crystal  symmetry  case  method  remark  result
Ta2Ni21B6  Fm-3m  isolated Mn solute atom  DFT-r2SCAN  it replaces Ni  ΔH_soln (at solute saturation) -0.06 eV; volume difference relative to the pure host 2.4 Å³ per solute atom; magnetic moment m of the solute 3.6 μB
M'-type thulium tantalate  -  (001) surface, outermost layer half a plane of O, subsurface O, from the bulk band edges  DFT-r2SCAN  4f levels left out  VBM depth below vacuum 8.05 eV
zincite (zinc oxide)  -  V_O–V_O pair  DFT-HSE06  v_O–v_O(+4) may not be converged  net spin moment at charge +4 0 μB
Ag2GaAlO4  P-3m1  V_O, Wyckoff position 2d (1/3, 2/3, 0.08)  r2SCAN with HSE06 band edges  further charges may be stable  (2+/+) defect level above the top of the valence band 1.03 eV; (2+/+) defect level below the bottom of the conduction band 1.40 eV; (+/0) defect level above the top of the valence band 1.35 eV; (+/0) defect level below the bottom of the conduction band 1.07 eV
BiInSe3  Pnma  -  r2SCAN+rVV10  -  E above hull 0.0 meV/atom; cohesive energy Ec 3.22 eV atom⁻¹; volumetric mass density 6.81 g/cc; spin-orbit-corrected formation energy per atom -0.510 eV atom⁻¹
Sc3MoO6  R-3  -  r2SCAN+U  -  distance between the nearest scandium and oxygen atoms 2.05 Å; distance between the nearest molybdenum and oxygen atoms 2.10 Å
wurtzite beryllium telluride  -  Li_Be  DD-RSH-CAM  -  (0/-) defect level above the top of the valence band 0.12 eV; (0/-) defect level below the bottom of the conduction band 3.03 eV
FeNi  C2/m  (001) surface, outermost layer Fe, subsurface Ni  DFT-r2SCAN  -  out-of-plane displacement of outer iron atoms (positive away from the slab centre) -0.10 Å
Ag2GaBO4  I-4  V_Ag, multiplicity 2, Wyckoff letter c, fractional position 0, 0.5, 0.25  r2SCAN with HSE06 band edges  -  N_unpaired (q = 0) 1; N_unpaired (q = -1) 0.00
VRh2Zn  Pmmm  (001) surface, outermost layer half a plane of Zn, subsurface Rh  DFT-r2SCAN  -  V magnetic moment (topmost sites, within atomic spheres) 0.92 μB
LiAlSi2O6  C2/c  F_O, at (0.13, 0.27, 0.7), Wyckoff 8f  DFT-HSE06  -  (+/-) defect level above the top of the valence band 5.93 eV; (+/-) defect level below the bottom of the conduction band 1.61 eV
SiAsTe3  R-3  (10-17) surface, ending in Te over Te (out of SiTe), Si (out of SiTe), As, Te and Te, from the bulk band edges  r2SCAN+rVV10  -  conduction band minimum below the vacuum level 4.12 eV
Ce3B2N4  Immm  (011) surface, ending in half a plane of Ce over N  DFT-r2SCAN  -  Ce magnetic moment (topmost sites, within atomic spheres) 0.87 μB
Cu2MgSiSe3S  Cm  N_Se, 4b lattice site, (x, y, z) = (0.12, 0.23, 0.74), growth limit where this defect forms most easily  r2SCAN with HSE06 band edges  further charges may be stable  formation energy (EF = Eg/2) 2.16 eV
Sr3CuIrO6  C2/c  neutral O vacancy, site 8f at 0.06 0.34 0.04, O-rich  DFT-r2SCAN  -  formation energy of the unrelaxed defect 4.09 eV; net moment change 2 μB
AgMg2AlS4  I-42m  (001) surface, outermost layer half a plane of Mg, subsurface 2 S, from the bulk band edges  DFT-HSE06  -  conduction band minimum below the vacuum level 4.24 eV